Calculations on the Mg_Si–P_Si pair in low quartz (SiO2) (charge 0, spin 1/2, about C1 symmetry, nucleus: O with 2 Si at 1.60 to 1.62 Å, 2.57 Å from the atom with the most spin) with HSE06 (remark: HSE06, which gave the structure, may spread the hole too far) yield a smallest-magnitude principal value of the ¹⁷O hyperfine tensor of 7.75 MHz, a ¹⁷O principal hyperfine coupling constant (middle by magnitude) of 7.81 MHz, a ¹⁷O principal hyperfine coupling constant (largest in magnitude) of -22.8 MHz and a core-polarization contribution to the ¹⁷O isotropic hyperfine coupling constant of 8.33 MHz.
Calculations on Co_Hf in monoclinic HfO2 (space group P21/c) (charge 0, spin 5/2, about C1 symmetry, nucleus: O with 1 Co at 2.13 Å and 2 Hf at 2.22 to 2.25 Å, 2.13 Å from the atom with the most spin) with HSE06 (remark: a lower, rearranged state exists) yield a smallest-magnitude principal value of the ¹⁷O hyperfine tensor of 1.74 MHz, a ¹⁷O principal hyperfine coupling constant (middle by magnitude) of 9.77 MHz, a ¹⁷O principal hyperfine coupling constant (largest in magnitude) of -66.4 MHz and a core-polarization contribution to the ¹⁷O isotropic hyperfine coupling constant of 23.2 MHz.